Simulation summary

crystal & space group & case & method & remark & ²⁷Al C$_{Q}$ [MHz] & N↑ − N↓ in the atom's Voronoi cell [electrons] \\
\hline
wurtzite aluminum nitride & P6$_{3}$mc & O interstitial defect, charge -1, spin 1/2, about Cs symmetry, nucleus: Al with 1 O at 1.73 Å and 3 N at 1.88 Å, 3.14 Å from the atom with the most spin & r²SCAN on HSE06 geometries & this charge is never the stable one & 10.5 & 0.000 \\
alpha-alumina & R$\bar{3}$c & P-on-O substitution, charge 0, spin 1/2, about C2 symmetry, nucleus: Al with 5 O at 1.78 to 2.12 Å and 1 P at 2.12 Å, 2.12 Å from the atom with the most spin, mean of 2 alike & DD-PBE0 on HSE06 geometries & - & -18.1 & 0.004 \\